Task: estimate the DFT-r2SCAN result for RbMn3Cr2S8 [C2/m].
Answer: net magnetic moment μ 1.24 μ_B/atom

Task: estimate the MS-B86bl result for a (001) film of Fe4Co3 (about 10 Å thick ({100} on the underlying cubic axes), with Cr for the outermost Fe).
Answer: electronic density of states near the Fermi level (within about 0.2 eV) 0.684 states/eV per atom, spin polarization near the Fermi level 65.06 % and max. atomic spin moment ms 2.987 Bohr magnetons

Task: estimate the DFT-HSE06 result for the (100) surface of GaAl3BAs5 [Imm2] (7.7 Å film).
Answer: E_vac − E_CBM 4.23 eV

Task: estimate the rVV10 result for ZrPtS3Te [P3m1].
Answer: B0 40 GPa

Q: What does r2SCAN+SOC give for a neutral La vacancy in LaAgCuGe2 [I-4m2] (25-atom cell)?
A: The electronic density of states near the Fermi level (within about 0.4 eV) is 0.328 states/eV per atom.

Task: estimate the DFT-HSE06 result for a neutral P-on-In antisite defect (site 2 of 6) in trigonal In6N4PAs [P3m1] (36-atom simulation cell) (remark: doubtful).
Answer: total magnetic moment per cell 0.000 Bohr magnetons

Q: What does LAK give for a neutral Si interstitial in KAlSiO4 [I-4] (28-atom cell, from the pure elements) (remark: doubtful: it includes the strain energy of another functional's geometry)?
A: The formation energy is 4.70 eV.

Task: estimate the DFT-HSE06 result for O substituting for F in InCdGaF6 [P312] (1 in 18).
Answer: calculated E_LUMO − E_HOMO 1.587 eV and total magnetic moment per cell 1 Bohr magnetons

Task: estimate the DFT-r2SCAN result for monoclinic Ca3Pt2Ga4 [C2/m].
Answer: cell length a 10.83 Å, b-axis length 4.256 Å and length of lattice vector c 8.876 Å

Task: estimate the DFT-PBEsol result for cubic PdSbF6 [Fm-3m].
Answer: B0 67 GPa

Task: estimate the DFT-PBEsol result for the (100) surface plane of tetragonal ZrTaAg [P4/nmm] (6.8 Å thin film).
Answer: electronic density of states near the Fermi level (within about 0.2 eV) 1.176 states/eV per atom

Q: What does PBEsol+SOC give for the (10-11) surface plane of hexagonal diuranium trinitride (8.3 Å thin film)?
A: The electronic density of states near the Fermi level (within about 0.2 eV) is 1.586 states/eV per atom, the max. atomic spin moment ms is 1.385 Bohr magnetons and the largest magnitude of the atomic orbital moment μL is 1.759 Bohr magnetons.